formula, symmetry, case, functional, remark, result
amorphous In-Ga-Zn oxide (In:Ga:Zn = 3:2:1), -, "O atom (bonded to 1 In and 2 Ga at 1.78 to 2.09 Å), defect-free, quenched sample 8", LAK on r2SCAN geometries, such values missed their lab check; a learned potential made the glass, C_Q (e²qQ/h) of ¹⁷O 4.59 MHz
free-standing graphene sheet with one Br atom on it and a V6 pore (one missing hexagon) whose 6 edge atoms are replaced by O, -, -, r2SCAN+rVV10, r2SCAN+rVV10 missed the one such barrier measured, "transition-state energy for passing through, relative to an adatom on the pristine sheet 1.14 eV"
monoclinic ZrO2, P21/c, "Mg-Y pair (Mg_Zr–Y_Zr), charge 0, spin 1/2, about C1 symmetry, nucleus: Zr with 7 O at 2.11 to 2.28 Å, 3.12 Å from the atom with the most spin", PBEsol on HSE06 geometries, -, e²qQ/h (⁹¹Zr) -37.6 MHz; net spin within the atom's Voronoi cell -0.005 electrons
"W in place of Ru at the RuAl(110) / TaN(0001) (WC-type, Ta-terminated) coincidence interface", -, "one solute atom per 1.51 nm², matched at 6:10 surface cells, rotated by 24.7°, TaN strained by 1.6% and -0.5%", PBEsol, "not checked against measurements; an idealized interface, with no sites tried inside the TaN", "ΔE_seg for the lowest-energy segregation site, bulk RuAl substitutional reference (negative = attractive) -0.11 eV"